Crystal, Space group, System, Functional, Remark, Result
rhombohedral ordered Cd0.6Zn0.4S0.6Se0.4, #160, -1.5% uniaxial strain along [1-100], DFT (LDA), -, electron band mass 0.10 m_e
rhombohedral YSc6N7, #166, -, PET-OMAD-S+D3(BJ) (machine-learned potential), without LO-TO splitting, highest phonon wavenumber at q = 0 (without LO–TO splitting) 667 cm-1